Simulation summary

Crystal & Symmetry & Theory & Result \\
\hline
Mn$_6$Ge$_2$CN & P$\bar{4}$m2, tetragonal & r2SCAN & highest spin moment in any atom-centred sphere 3.27 Bohr magnetons; mean spin-splitting energy over the uppermost 1 eV of the occupied bands 0.409 eV; avg. spin splitting (CBM to CBM + 1 eV) 0.17 eV; maximal spin polarization P of the charge current 25 %; ΔE (lowest non-altermagnetic order minus lowest altermagnetic order) 30 meV per magnetic atom \\
GaMo$_5$Ta$_6$ & Immm, orthorhombic & r2SCAN & total DOS at the Fermi energy calculated with SOC 0.57 per eV per atom \\
In$_2$Ag$_2$La$_2$Ba & R$\bar{3}$m, rhombohedral & r2SCAN & shortest Ag–In bond length 2.90 Å; shortest La–In bond length 3.23 Å; shortest Ba–Ag bond length 3.77 Å \\
La8RhPt5 & I-4 & r2SCAN & total DOS at the Fermi energy calculated with SOC 0.98 per eV per atom; binding energy per atom relative to free atoms (SOC included) 5.45 eV atom⁻¹ \\
K2Zn3Cl8 & C2/m & HSE06 & calculated band gap 5.69 eV \\
Ag2Zn9Al & P4/mmm & r2SCAN & unscreened Drude plasma frequency ħω_p 8.46 eV; minimum principal-axis bare plasma energy ħω_p,min 7.21 eV; lowest plasmon energy ħω_pl 11.68 eV; localized surface plasmon resonance quality factor −ε$_1$/ε$_2$ at 633 nm 2.8; solar energy absorption of an opaque layer 13 %; luminous transmittance of a 10 nm thick film 22 % \\
Sn$_6$In$_2$Sr & Cmmm, orthorhombic & r2SCAN & number of 5p electrons per tin atom in filled states 2.6; occupied Sn 5p band center relative to the Fermi level -2.83 eV \\
InTiSc$_2$ & Ama2, orthorhombic & r2SCAN & titanium site moment 1.46 Bohr magnetons; indium site moment -0.09 Bohr magnetons \\
NbAmMgCaO$_6$ & Pc, monoclinic & r2SCAN & electron band mass 6.20 m₀ \\
monoclinic WCoSr2O6 & C2/m & r2SCAN+U shifted to the HSE06 gap & real part of the refractive index at 589 nm with the electric field 14° off the a axis 2.22; n$_b$(589 nm) 2.23; refractive index at 589 nm at 22° to the c axis 2.23 \\
WFe2B4 & Immm & r2SCAN & imaginary part of the interband dielectric function at 0.5 eV 57; imaginary part of the interband dielectric function at 0.75 eV 40; imaginary part of the interband dielectric function at 1 eV 36; imaginary part of the interband dielectric function at 1.25 eV 30; imaginary part of the interband dielectric function at 1.5 eV 26; imaginary part of the interband dielectric function at 2 eV 25 \\
Cu$_3$YBa$_4$O$_9$ & Pm$\bar{3}$n, cubic & r2SCAN & number of 2p electrons per oxygen atom in filled states 5.2; occupied O 2p band center relative to the Fermi level -2.71 eV \\